trigonal Co1 Se8 Sn3 (space group P-3m1, trigonal) was studied in r2SCAN+rVV10, where its Se p contribution to the DOS at the Fermi level equals 85 %.